## orthorhombic As1 Ga2 In1 P2 (100) surface (space group Imm2), d_slab = 8.1 Å
DFT (PBE) results
ionization energy: 5.13 eV

## trigonal Al1 As1 In2 P2 (11-20) surface (space group P3m1), d_slab = 6.1 Å
HSEsol results
ionization energy: 5.74 eV

## rhombohedral gallium(II) telluride (space group R3m), free-standing 2D crystal, layer count 1
HSE06@PBE results
ionization energy: 5.64 eV
expt.: GaTe (C2/m): ionisation energy = 4.95 eV

## monoclinic Br2 In1 Nb1 P2 (space group Pm), free-standing 2D crystal, 2-layer slab
HSE06@PBE results
remark: doubtful
ionization energy: 5.96 eV

## AgGaSeTe (space group Cc), (010) surface, 12.9 Å film
DFT (PBEsol) results
ionization energy: 5.34 eV

## Sn5GeS3Se3, sheet
DFT (PBE) results
remark: doubtful
ionization energy: 4.67 eV

## BiSbTe3, neutral Te vacancy (next to 1 Bi and 2 Sb) in a sheet, 20-atom cell
DFT (PBEsol) results
remark: doubtful
ionization energy: 4.73 eV

## trigonal Al1 Ga2 N3 (11-20) surface (space group P3m1), d_slab = 8.0 Å
WC results
ionization energy: 5.55 eV

## rocksalt cesium chloride (001) surface, d_slab = 13.8 Å
r²SCAN+D3(BJ) results
ionization energy: 6.07 eV
expt.: CsCl (Pm-3m): ionisation energy = 7.71 eV (photoelectric threshold)

## 6R-lead(II) iodide (space group R-3m), free-standing 2D crystal, 3-layer slab
HSE06@PBE results
ionization energy: 6.58 eV

## PbS (space group P63mc), (10-10) surface, 7.1 Å film
PW91 results
ionization energy: 5.08 eV
expt.: PbS (Fm-3m): ionisation energy = 5 eV (photoemission threshold)

## orthorhombic As2 Ga1 In2 Sb1 (100) surface (space group Imm2), d_slab = 8.6 Å
DFT (r2SCAN) results
ionization energy: 5.08 eV